RPBE//r²SCAN+rVV10 predicts that the etch step (*O)SiF3 + HF(g) + MeOH(g) → *OH + CH3OH(g) + SiF4(g) (HF breaking the last Si-O back bond, with MeOH as the proton's relay; once the site has reacted with 2 HF) on amorphous SiO2 with a surface OH density of 4.1 nm⁻² (at the Si that starts bonded to F at 1.56, F at 1.57, F at 1.57 and O at 1.60 Å, whose 1.60 Å bond breaks, 1.45 nm² cell) (remark: r2SCAN+rVV10 missed its lab check on barriers; a higher saddle may lie on the way; a lower path may exist; one patch of a glass that a learned potential made; one site of one small amorphous model; the saddle covers only a later part of the step; the surface is metastable, as it has a lower form) has an activation barrier (from the start of the path) of 0.82 eV and a transition-state energy (relative to the separated reactants) of 0.36 eV.